DFT results

## zinc-blende aluminum arsenide, uniaxial strain ∥ [111]: -1%
DFT-PBE results
low-frequency dielectric constant: 11.5
experiment: unstrained AlAs (zincblende, F-43m): static permittivity = 10.1 (298 K)

## monoclinic Mg2GeSnO6 [Cc, No. 9], under biaxial strain of +0.5% in the (100) plane
DFT-r2SCAN results
mh* (harmonic average over directions): 4.750 m0
strain energy: 0.174 meV atom⁻¹
mean in-plane normal stress in the tension-positive convention: 0.746 GPa

## orthorhombic K2CuSb [Cmcm, No. 63]
DFT-PBE results
lowest optical-branch frequency at the BZ center (negative for an imaginary mode): 24.13 cm^-1

## cubic LuGa3 [Pm-3m, No. 221], uniaxial strain ∥ [111]: +3%
BLYP results
electronic DOS in a window of about ±0.2 eV centered on the Fermi energy: 0.386 states/eV per atom
average electron speed at the Fermi level: 7.649 10⁵ m/s
strain energy: 3.930 meV atom⁻¹
uniaxial stress σ (positive in tension): 1.397 GPa

## tetragonal Ba2RuNbO6 [P4/mmm, No. 123]
PW91 results
remark: doubtful: it includes the strain energy of another functional's geometry
heat of formation: -2.53 eV/atom

## cubic cesium lead trifluoride [Pm-3m, No. 221]
GW (G0W0 from PBE) results
calculated band gap Eg: 4.43 eV

## orthorhombic HfTi [Cmmm, No. 65]
PBE+rVV10L results
electronic DOS in a window of about ±0.2 eV centered on the Fermi energy: 1.898 states/eV per atom

## monoclinic Zr4AgCu [C2/m, No. 12], +2.25% strain along [010], no Poisson relaxation
DFT-PBEsol results
calculated band gap Eg: 0.00 eV